DFT results

According to DD-RSH-CAM, a Ca dopant on a Sr site (Ca_Sr) in Aurivillius-phase SrBi₂Ta₂O₉ [Cmc2₁, orthorhombic] has a distance from the Ca atom to its nearest neighbour, O (charge 0) of 2.45 Å and a displacement of the Ca atom from the lattice site (charge 0) of 0.11 Å.

At the HSE06 hybrid DFT level, Ca on Li's site in ferroelectric LiTaO3 [R3c] shows a distance from the Ca atom to its nearest neighbour, O (charge +1) of 2.18 Å and a displacement of the Ca atom from the lattice site (charge +1) of 0.29 Å.